Computed values

| crystal | space group | functional | site moments (Hf) [μB] | site moments (Zr) [μB] |
|---|---|---|---|---|
| Sc₆HfZr₂ | C2/m | DFT-r2SCAN | 0.05 | 0.03 |